Calculated properties

According to GGA-PBE, the (010) Ni3Al2Sb2 surface (Cm, no. 8) (slab thickness = 7.9 Å) has an E_surf of 1.1 J m-2. According to PET-OMAD-S+D3(BJ) (machine-learned potential), ordered In0.5Ga0.5As (P3m1, no. 156) has a mean atomic volume of 25 Å^3/atom. According to GGA-PBEsol, a sheet of Hf2TiSnS8 has a conduction-band effective mass of 0.35 m_e. At the SevenNet-0 (machine-learned potential) level, silicon replacing phosphorus in NbP (I4_1md, no. 109) (substituted fraction x = 1/18) shows a substitution energy E_sub of 1.0 eV. According to optB86b-vdW, the (11-20) TlAlPAs surface (P3m1, no. 156) (slab thickness = 10.3 Å) has an ionization energy of 5.1 eV. According to HSEsol, ZrPtGe (F-43m, no. 216) has a computed energy gap of 1.6 eV. According to GGA-PBEsol, niobium replacing tantalum in Mg2ScTa (Pmm2, no. 25) (Nb doping level: 12.5%) has a lattice constant a of 2.896 Å, a length of lattice vector b of 5.273 Å, a cell length c of 5.272 Å, an average distance from the dopant site to its 12 nearest neighbors of 3.053 Å and a ΔV_atom/V_atom of 0.040 %. According to GGA-PBE, the (11-20) surface of CoNiSi2As2 (R3m) (4.1 Å film) has a density of states within about 0.2 eV of the Fermi energy of 0.379 states/eV per atom. According to MACE-MPA-0 (machine-learned potential), the (11-20) surface of 2H-AuAlO2 (P63/mmc) (5.9 Å film) has an E_surf of 1.0 J m-2. At the revPBE level, the (10-10) surface of NiAs-type CrTe (P63/mmc) (10.5 Å film) shows a net magnetic moment μ of 1.9 μB per atom. At the r²SCAN+D3(BJ) level, oxygen replacing nitrogen (next to 1 B) in AlB2N2P (Cm, no. 8) (O doping level: 12.5%) shows a lattice constant a of 10.79 Å, a length of lattice vector b of 2.889 Å, a cell length c of 4.795 Å, an average distance from the dopant atom to the nearest neighboring atom of 1.421 Å and a ΔV_atom/V_atom of -3.807 %. At the r²SCAN level, a neutral missing lanthanum atom in LaTh3Zn2 (Fmm2, no. 42) (24 atoms per supercell) shows an average outward relaxation of the first-neighbor shell around the defect of -0.036 Å and a maximum host-atom displacement of 0.254 Å. At the GGA-PBE level, a neutral Ga vacancy in AuGaO2 (P63/mmc) (32-atom cell) (remark: doubtful) shows a density of states within about 0.4 eV of the Fermi energy of 0.360 states/eV per atom. According to GGA-PBE, a neutral H vacancy in a sheet of H2P2ZrO6 (33-atom cell) has an out-of-plane distance between the outermost atoms of 6.104 Å, an average outward relaxation of the first-neighbor shell around the defect of -0.006 Å and a maximum host-atom displacement of 0.018 Å. At the PBE+D3(BJ) level, a 2D sheet of ZrSSe (P3m1, no. 156) (number of layers: 3) (remark: doubtful) shows a CBM depth below vacuum of 5.3 eV. At the GGA-PBEsol level, a neutral missing hafnium atom in a sheet of HfZrSnSe6 (36 atoms per supercell) shows a work function of 6.0 eV. According to r²SCAN+rVV10, a 2D sheet of matlockite-type PbFBr (number of layers: 2) has a computed lowest direct band-gap energy E_dir of 3.203 eV. At the GGA-PBEsol level, the (100) CeCuSb2 surface (P4/nmm, no. 129) (slab thickness = 4.3 Å) shows a net magnetic moment μ of 0.2 μB per atom. At the r²SCAN level, niobium replacing zirconium in ferroelectric orthorhombic ZrO2 (Nb doping level: 25%) shows a computed largest gap near EF of 3.117 eV and a computed ε(lowest unoccupied) − ε(highest occupied) of 0.023 eV. As measured, undoped ZrO2 (phase not stated) has a band gap of 5.8 eV (indirect). According to GGA-PBE, a 2D sheet of ordered SnSe0.25S0.75Te has a computed energy gap of 0.0 eV. At the SCAN level, the (11-20) α-Mg3Bi2 surface (slab thickness = 7.1 Å) (remark: doubtful: it includes the strain energy of another functional's geometry) shows an E_surf of 0.6 J m-2. At the MACE-MPA-0 (machine-learned potential) level, iron replacing nickel in NiCo2SiGe (P-6m2, no. 187) (biaxially strained by +1.5% in the ordered crystal's own (0001) plane, 1 out of 6) shows a substitution energy E_sub of 0.3 eV. According to r²SCAN, Cs4Sn3PbBr12 (Im-3m) has a computed energy gap of 0.9 eV. According to DFT-LDA, the (001) NiCu surface (C2/m, no. 12) (slab thickness = 16.8 Å) (remark: doubtful) has a density of states within about 0.2 eV of the Fermi energy of 1.128 states/eV per atom.